Computed values

Σ11 (113)[1-10] symmetric tilt grain boundary in fcc Ir, pulled along its normal at 0 K with the lateral lattice held, 22-site bicrystal 2.7 Å across at its narrowest with boundaries 13 Å apart, 450 eV cutoff, strain counted from the clean bicrystal's length, tension positive by GGA-PBEsol (remark: not fully relaxed) -> normal component of stress at 15% extension 27.9 GPa, normal component of stress at 21% extension 24.7 GPa
perfect crystal of C11b MoSi2, pulled normal to (103) at 0 K with the lateral lattice held and no shear, in its smallest cell, which allows no slip, tension positive by GGA-PBEsol -> normal component of stress at 18% extension 41.1 GPa, normal component of stress at 18.75% extension 41.2 GPa, normal component of stress at 19.5% extension 41.1 GPa, normal component of stress at 21% extension 40.5 GPa, normal component of stress at 24% extension 38.5 GPa, normal component of stress at 27% extension 35.6 GPa